compound & symmetry & method & elastic shear modulus [GPa] & elastic modulus (E) [GPa] \\
\hline
SrMgNi$_{2}$ & Pmma & r2SCAN & 27 & 68 \\